DFT results

## solid Fe(C5H3BrI)(C5H5) (C5H3BrI has SMILES Brc1c[cH-]cc1I), molecular crystal, space group P212121, 4 formula units per primitive cell
rev-vdW-DF2 results
mean Fe-C bond length: 2.031 Å
shortest intermolecular I-Br contact: 3.52 Å
shortest intermolecular C-H contact: 2.72 Å
shortest intermolecular Br-C contact: 3.42 Å